First-principles data

HSE predicts that an O vacancy with added F near the interface of amorphous Al2O3 on amorphous In3GaZn2O8 (2.2 Å into the amorphous Al2O3 from interface 1) (remark: one site in one model; a nearby site is lower; a lower state of another sort isn't counted; a lower structure may be missing; not checked against measurements) has a binding energy (positive if bound) relative to interstitial F 4.8 Å into the amorphous Al2O3 (Fermi level at the VBM of amorphous In3GaZn2O8) of 2.22 eV, a binding energy (positive if bound) relative to interstitial F 4.8 Å into the amorphous Al2O3 (Fermi level at mid-gap of amorphous In3GaZn2O8) of 2.22 eV and a binding energy (positive if bound) relative to interstitial F 4.8 Å into the amorphous Al2O3 (Fermi level at the CBM of amorphous In3GaZn2O8) of 2.22 eV.